MgRh₂In (P4/mmm), neutral missing In atom, 32 atoms per supercell by optB88-vdW -> electronic density of states near the Fermi level (within about 0.4 eV) 0.546 states/eV per atom
Mg₃Y₃RhCuZn (P3), substitutional Zr impurity at the Y site, sublattice concentration 1/9 by BEEF-vdW (remark: doubtful: it includes the strain energy of another functional's geometry) -> ΔE_sub 0.56 eV